Simulation summary

* clean Mo(110), surface Mo atom (bonded to 10 Mo, and to F of the adsorbate; 0.1 Å above the adsorbate-free surface's top heavy atom; one of 4 alike) beside intact adsorbed TaF5, coverage 0.89 per nm²: r2SCAN+rVV10 (remark: partly dissociated, with a bond stretched by over 18%) Mo-Mo bond length (min) 2.67 Å, longest Mo–Mo bond 3.18 Å, molybdenum–fluorine bond distance to the adsorbate 2.24 Å